{"formula": "yttrium oxytungstate (Y2WO6)", "sg": "P212121, No. 19", "case": "magnesium substitutional on yttrium, site 4a at 0.02 0.1 0.47, in the growth that favours it most", "xc": "r2SCAN with HSE06 band edges", "formation energy with Fermi level at valence band top (charge +1) [eV]": 1.11, "formation energy with Fermi level at valence band top (charge 0) [eV]": 1.97, "formation energy with Fermi level at valence band top (charge -1) [eV]": 3.30}